Pb₂SnTiO₆ (Pmm2); GGA-PBEsol; volume: 14 Å³/atom
CrMnV2O8 (C2/m); LDA; volume: 11 Å³/atom